Computed values

Within r²SCAN, Sc₄GeTe₃ [#13] is found to have a density ρ of 5.37 g/cm^3, a ΔE vs. competing phases of 9 meV atom⁻¹, an energy of cohesion of 4.63 eV atom⁻¹ and a DOS at the Fermi level of 0.47 per eV per atom. Within r²SCAN, HgCuTeI [#33] is found to have a density ρ of 6.79 g/cm^3, a ΔE vs. competing phases of 24 meV atom⁻¹ and an energy of cohesion of 2.19 eV atom⁻¹.